With PBEsol ΔSCF on r²SCAN+rVV10 geometries, we obtain for a surface Hf atom (bonded to 4 O and 2 F, and to F of the adsorbate; 1.0 Å below the adsorbate-free surface's top heavy atom) beside intact adsorbed MoF6 on fluorinated m-HfO2(001) with 7.6 bridging F/nm² (adsorbed at a surface density of 0.95 × 10¹⁴ per cm²) (remark: its lab check passed, but had no case like this; one of several forms of this termination; the surface is metastable, as it has a lower form; partly dissociated, with a bond stretched by over 18%; at best metastable, as a reacted form is lower; less sure for a transition metal in a compound) a Hf 4f7/2 binding energy shift relative to the substrate peak of 0.87 eV.